First-principles data

InAlN₂ in R-3m, no. 166; r2SCAN; lowest Γ-point phonon frequency excluding acoustic modes (imaginary reported as negative): 190.9 cm⁻¹; isotropic average of the lattice thermal conductivity tensor at 300 K: 13.35 W m⁻¹ K⁻¹; phonon thermal conductivity κ_ph in the plane normal to c at 300 K: 12.83 W m⁻¹ K⁻¹; κ_ph ∥ c at 300 K: 14.39 W m⁻¹ K⁻¹; average lattice thermal conductivity of the isotopically pure crystal at 300 K: 13.36 W m⁻¹ K⁻¹
Be₂Sn₂P₃As in C2, no. 5, biaxially strained by +2.4% in the (001) plane, cell otherwise fixed; PBEsol; lowest Γ-point phonon frequency excluding acoustic modes (imaginary reported as negative): 93.57 cm⁻¹
Mg₂SiO₄ in Fd-3m, no. 227, -3.6% (001) biaxial strain; r2SCAN; lowest Γ-point phonon frequency excluding acoustic modes (imaginary reported as negative): 201.1 cm⁻¹; one-third of the trace of the high-frequency dielectric tensor: 2.885; isotropically averaged refractive index n(λ → ∞): 1.699; Δn (n_e − n_o): 0.025 [expt.: unstrained Mg2SiO4 (forsterite, Pnma): size of the birefringence 0.035 (at 589 nm, gamma minus alpha); unstrained Mg2SiO4 (olivine): refractive index 1.651 (at 589 nm, mean index)]
SnPbGe2Si8 in P1; r2SCAN; lowest Γ-point phonon frequency excluding acoustic modes (imaginary reported as negative): 61.33 cm⁻¹
LiSc₂NbO₆ in R3, no. 146, +1.5% (0001) biaxial strain; PBEsol0+SOC; lowest Γ-point phonon frequency excluding acoustic modes (imaginary reported as negative): 160.8 cm⁻¹
SrAgSCl in P4/nmm; PBEsol; lowest Γ-point phonon frequency excluding acoustic modes (imaginary reported as negative): 45.34 cm⁻¹
Hf2Ti2CN3 in Pmm2; PET-OMat-S (machine-learned potential); lowest Γ-point phonon frequency excluding acoustic modes (imaginary reported as negative): 117.7 cm⁻¹
ScInN2 in Pmmn; r2SCAN; lowest Γ-point phonon frequency excluding acoustic modes (imaginary reported as negative): 117.1 cm⁻¹; isotropic average of the lattice thermal conductivity tensor at 300 K: 13.09 W m⁻¹ K⁻¹; average lattice thermal conductivity of the isotopically pure crystal at 300 K: 13.10 W m⁻¹ K⁻¹